Calculated properties

1. α-cristobalite SiO2(101) with 4.9 single silanols per nm², N atom (in C7H12NOZr; bonded to 2 C and Zr) of the adsorbed product of the step O-Zr(C5H5)(NMe2)2* + H2O → O-Zr(C5H5)(NMe2)(OH)* + HNMe2 (earlier: ZrCp(NMe2)3 binds at O-H and loses NMe2 as HNMe2), coverage 0.61 per nm²: r2SCAN ΔSCF on r2SCAN+rVV10 geometries (remark: its lab check passed, but had no case like this; the product may have lower forms) N 1s XPS binding energy referred to the vacuum level of the surface before adsorption and calibrated to a single measured peak 403.44 eV